First-principles data

HISS run on m-ZrO2, tellurium substituting for oxygen, 4-fold Zr-coordinated O site, mean distance 2.21 Å, total magnetic moment 1 μB for q = +3 and 0 μB for q = +2, metastable configuration for q = +2 (remark: it has rearranged away from the named sites; one charge is never the lowest (negative U); this method missed its lab check) finished: (2+/3+) triple donor level above the valence band = 2.97 eV, (2+/3+) triple donor level below the conduction band = 3.16 eV
DFT (r2SCAN) run on cubic Y2O3 in Ia-3, vacancy-vacancy pair (V_{O}–V_{O}), energetically preferred configuration in each charge state (remark: a doubtful electronic state; not checked against measurements) finished: (0/+) donor level above the valence band = 3.85 eV, linear pressure coefficient of ε(+1/0) − E_VBM = 3 meV/GPa, ∂(E_CBM − ε(+1/0))/∂P = 24 meV/GPa
r2SCAN+rVV10 with spin–orbit coupling run on Pd_Mo defect in a free-standing 2H-MoS2 monolayer (remark: its spin or shape changed in this method; such values missed their lab check) finished: (0/+) donor level above the valence band = 0.28 eV, (0/+) donor level below the conduction band = 1.45 eV, position of the +1/0 defect transition level relative to E_vac = -5.85 eV, (-/0) acceptor level above the valence band = 1.31 eV, (-/0) acceptor level below the conduction band = 0.42 eV, position of the 0/-1 defect transition level relative to E_vac = -4.81 eV
r2SCAN+rVV10 with spin–orbit coupling run on in-layer Ti interstitial defect in free-standing ML 1T-HfS2 (remark: the same atoms are lower as another defect; such values missed their lab check) finished: (+/2+) double donor level above the valence band = 0.80 eV, (+/2+) double donor level below the conduction band = 0.76 eV, position of the +2/+1 defect transition level relative to E_vac = -5.84 eV
G₀W₀@r2SCAN + r2SCAN relaxation energies run on trigonal YOF, boron interstitial (remark: a lower state may be missing; an unsure finite-size correction; the host's gap may be too narrow; not converged with the cell's size; not checked against measurements) finished: (+/3+) transition level above the valence band = 4.81 eV
r2SCAN with HSE06 band edges run on rhombohedral AlF3, arsenic substituting for aluminum (remark: an unsure finite-size correction; a charge may not be stable; the host's gap may be too narrow) finished: (2-/-) double acceptor level above the valence band = 8.96 eV, (2-/-) double acceptor level below the conduction band = 1.56 eV
hybrid DFT (HSE06) run on paratellurite (TeO2), tungsten substituting for tellurium (remark: spin-orbit coupling matters here, and is left out; less sure for a partly filled d or f shell; the host's gap may be too narrow) finished: (0/2+) transition level above the valence band = 1.99 eV, (0/2+) transition level below the conduction band = 2.22 eV
hybrid DFT (HSE06) run on A-La2O3, scandium substituting for lanthanum (remark: less sure for a partly filled d or f shell; r2SCAN misplaces the host's 4f levels; the carriers may be the host's own; a charge may not be stable; the host's gap may be too narrow) finished: (0/2+) transition level above the valence band = 0.99 eV, (0/2+) transition level below the conduction band = 4.29 eV